Compound & Space group & Method & Result \\
\hline
RhIr(BO₃)₂ & #148 & DFT-r2SCAN & in-plane (ab) electron effective mass 2.9 m_e; me*[001] 4.5 m_e \\
calcium dichromate & #4 & DFT-r2SCAN & effective mass of electrons normal to the (100) plane 12 m_e; b-axis electron effective mass 16 m_e; me*[001] 48 m_e \\